Relaxed structures from a DFT study of Ga on Al's site next to interstitial Cu in Al2O3 (R-3c)

They can include metastable forms, forms that only their symmetry keeps from distorting, and reference structures, such as a clean host or a free molecule. Many lattices were held, and may come from another functional. Learned potentials proposed many of the starting structures, and made any amorphous part.

A supercell with the defect (75 Al, 1 Cu, 1 Ga and 114 O atoms, charge +1), relaxed in r2SCAN:
191
Lattice="4.7596 10.9917 -4.3321 7.1393 -9.6178 -4.3321 -11.8989 -1.374 -4.3321" pbc="T T T"
Al 0.031 -0.012 -11.081
Al -2.379 1.374 -10.874
Al 0.001 -2.754 -10.587
Al 2.39 1.374 -10.594
O 4.032 -1.267 -9.75
O -3.311 -0.072 -9.811
O -0.662 1.291 -9.811
O -3.166 2.903 -9.81
O -3.108 -5.39 -9.743
O -0.923 -4.122 -9.743
O -3.115 -2.879 -9.748
O 1.652 -2.861 -9.748
O -0.725 -1.255 -9.735
O 1.472 -0.008 -9.746
O 6.207 -0.006 -9.748
O 4.032 1.261 -9.748
O 1.671 2.863 -9.749
O -0.93 4.121 -9.735
O -3.109 5.401 -9.746
Al -4.759 -5.491 -8.905
Al -0.001 -5.494 -8.902
Al -2.378 -1.43 -8.91
Al 2.395 -1.385 -8.907
Al 7.134 -1.379 -8.908
Al 4.755 2.746 -8.905
Al -4.808 2.775 -8.911
Al 0.048 2.777 -8.911
Al -2.378 6.888 -8.907
Cu -2.38 1.374 -8.691
Al -4.731 -8.23 -8.429
Al -2.381 -4.141 -8.42
Al 2.375 -4.117 -8.425
Al -4.804 -0.029 -8.417
Al 0.048 -0.024 -8.417
Al 4.755 -0.002 -8.426
Al 9.517 -0.032 -8.429
Al 2.396 4.13 -8.419
Al -2.383 4.175 -8.417
Al -4.756 8.241 -8.426
O -3.827 -9.619 -7.591
O -1.647 -8.355 -7.58
O -6.395 -8.316 -7.605
O -4.027 -6.755 -7.572
O 0.724 -6.755 -7.583
O -6.214 -5.487 -7.58
O -1.458 -5.5 -7.578
O 3.299 -5.482 -7.588
O -4.03 -4.233 -7.58
O 0.727 -4.233 -7.582
O 5.49 -4.227 -7.58
O -6.41 -2.635 -7.584
O -1.652 -2.647 -7.58
O 3.113 -2.637 -7.586
O 7.867 -2.64 -7.579
O -3.827 -1.368 -7.583
O 0.933 -1.387 -7.578
O 5.679 -1.373 -7.583
O 10.442 -1.379 -7.572
O -6.427 -0.114 -7.578
O 3.107 -0.112 -7.584
O 7.862 -0.12 -7.591
O 0.719 1.492 -7.583
O 5.48 1.484 -7.58
O 10.275 1.452 -7.605
O 3.301 2.748 -7.58
O 8.02 2.741 -7.605
O -6.226 2.754 -7.58
O -4.031 3.998 -7.583
O 0.739 4.015 -7.58
O 5.484 4.012 -7.572
O -6.41 5.607 -7.58
O -1.645 5.624 -7.578
O 3.112 5.609 -7.578
O -3.836 6.868 -7.584
O 0.923 6.868 -7.582
O -6.404 8.125 -7.58
O -1.652 8.136 -7.586
O -4.03 9.726 -7.582
O -1.598 -0.14 -7.51
O -4.082 1.453 -7.51
O -1.46 2.807 -7.51
Al -2.374 -6.871 -6.736
Al -7.145 -6.837 -6.748
Al 2.36 -6.847 -6.747
Al -4.762 -2.75 -6.74
Al 0.004 -2.755 -6.735
Al 9.515 -2.753 -6.736
Al 4.757 -2.738 -6.74
Al -7.147 1.374 -6.735
Al 2.383 1.373 -6.74
Al 7.114 1.353 -6.748
Al -4.76 5.499 -6.74
Al 0.004 5.503 -6.735
Al 4.758 5.501 -6.736
Al -2.387 9.61 -6.74
Al -2.38 1.374 -6.489
Al 2.34 -9.627 -6.264
Al -4.755 -5.493 -6.255
Al -0.009 -5.491 -6.255
Al 4.771 -5.457 -6.264
Al -7.141 -1.373 -6.259
Al 2.379 -1.376 -6.259
Al 7.134 -1.383 -6.262
Al -9.51 2.753 -6.255
Al 4.755 2.75 -6.255
Al -2.378 6.87 -6.259
Al 2.38 6.86 -6.255
Al 7.134 6.879 -6.262
Al -2.375 -1.398 -6.241
Al -4.783 2.756 -6.241
Al 0.019 2.764 -6.241
O 3.99 -9.802 -5.448
O 1.645 -8.127 -5.414
O 6.494 -8.131 -5.448
O -0.918 -6.867 -5.411
O 3.795 -6.798 -5.448
O -3.108 -5.608 -5.411
O 1.634 -5.596 -5.414
O 6.418 -5.605 -5.414
O -5.488 -4.01 -5.416
O -0.733 -4.008 -5.416
O 4.03 -3.998 -5.416
O -3.304 -2.754 -5.415
O -8.058 -2.744 -5.418
O 1.457 -2.747 -5.416
O 6.216 -2.748 -5.416
O -10.237 -1.492 -5.416
O -5.487 -1.484 -5.424
O -0.727 -1.487 -5.401
O 4.026 -1.485 -5.418
O -7.867 0.112 -5.416
O -3.097 0.094 -5.36
O 1.649 0.112 -5.424
O 6.396 0.103 -5.414
O -10.423 1.383 -5.415
O -5.684 1.373 -5.401
O -0.912 1.393 -5.36
O 3.836 1.374 -5.416
O -7.864 2.639 -5.416
O -3.13 2.635 -5.36
O 1.657 2.638 -5.416
O 6.416 2.63 -5.403
O -5.492 4.238 -5.416
O -0.728 4.236 -5.401
O 4.031 4.235 -5.411
O -3.301 5.494 -5.424
O 1.458 5.491 -5.415
O 6.205 5.511 -5.416
O -0.729 6.757 -5.416
O 4.026 6.76 -5.411
O 1.65 8.335 -5.414
O 6.411 8.357 -5.416
O 3.836 9.61 -5.414
Ga 4.759 -8.244 -4.768
Al -2.381 -4.124 -4.57
Al 2.379 -4.115 -4.576
Al -9.512 -0.003 -4.576
Al -4.773 -0.011 -4.563
Al 0.016 -0.006 -4.563
Al 4.742 -0.008 -4.575
Al -2.382 4.139 -4.563
Al 2.383 4.122 -4.57
Al 4.763 8.241 -4.573
Al 2.353 -6.852 -4.097
Al -4.761 -2.754 -4.093
Al 0 -2.753 -4.09
Al 4.76 -2.744 -4.094
Al -7.143 1.377 -4.09
Al 2.386 1.375 -4.093
Al 0.004 5.498 -4.09
Al 4.744 5.506 -4.087
Al -2.38 1.374 -3.978
O 3.104 -5.375 -3.259
O -1.651 -2.865 -3.251
O 3.111 -2.857 -3.25
O -4.042 -1.272 -3.256
O 3.3 -0.003 -3.254
O 0.743 1.257 -3.256
O 0.927 4.124 -3.252
O 0.92 -4.119 -3.247
O 0.734 -1.267 -3.248
O -6.224 -0.003 -3.248
O -1.454 -0.006 -3.216
O -4.037 1.262 -3.216
O -1.647 2.865 -3.216
O 3.11 2.861 -3.25
O 3.105 5.386 -3.245
Al -2.39 -1.403 -2.415
Al 2.39 -1.376 -2.408
Al 0.03 2.753 -2.415
Al 0.028 -0.03 -1.932
